First-principles data

[PBEsol] ordered Y₂Si₀.₅Ge₀.₅Te in Imma, No. 74, Imma atomic arrangement with 46% mixed pairs: volume = 26 Å³ per atom
[AM05] CoPd2CuSn4 in P3m1, on the lattice of CoAu2CuSn4: calculated band gap = 0.0 eV
[r²SCAN] ScHfP₂ in R3̄m, No. 166: elastic constant C13 = 84.05 GPa, elastic constant C33 = 206.7 GPa, elastic constant C44 = 103.7 GPa, Poisson's ratio (Hill average) = 0.230, longitudinal speed of sound in a polycrystal = 6.029 km/s, transverse speed of sound in a polycrystal = 3.571 km/s
[PBEsol] Fe₆Cu₃PdRu₂ in P4/mmm, No. 123, with the lattice vectors of Fe₆Cu₃PdNi₂: mean distance to the nearest neighbour = 2.512 Å, mean distance from the Ru site to its 12 nearest neighbours = 2.531 Å
[HSE06] WMo₂S₆, isolated sheet, +3% equibiaxial in-plane strain: ionization potential = 6.2 eV
[PBEsol] ordered Sn₀.₅Ge₀.₅S₂ in P4̄2c, No. 112, with the lattice vectors of SnGeSe₄: elastic constant C33 = 31.95 GPa, elastic constant C44 = 12.35 GPa, Poisson's ratio (Hill average) = 0.226, longitudinal speed of sound in a polycrystal = 2.805 km/s, transverse speed of sound in a polycrystal = 1.669 km/s, elastic Debye temperature = 180.9 K
[vdW-DF2] VReFe₄ in F4̄3m, No. 216: density of states within about 0.2 eV of the Fermi level = 1.657 states/eV per atom, spin polarisation near the Fermi level = 5.81 %, largest spin moment on one atom = 1.296 μB
[PBEsol] La2NiAlO6 in R-3: energy of formation = -2.8 eV per atom
[PBEsol] TiIr₂Ga in I4/mmm, No. 139: energy of formation = -0.8 eV per atom
[PBEsol] LuHfN₂ in R3̄m, No. 166: density of states within about 0.2 eV of the Fermi level = 0.210 states/eV per atom, mean Fermi velocity = 9.243 10⁵ m/s
[LDA] Ba₃MnSb₂O₆ in P3̄m1, No. 164: calculated band gap = 0.0 eV
[MACE-MPA-0 (machine-learned potential)] Ni₆NAsBi₂ in Fm3̄m, No. 225: elastic constant C11 = 187.4 GPa, elastic constant C12 = 74.33 GPa, elastic constant C44 = -19.45 GPa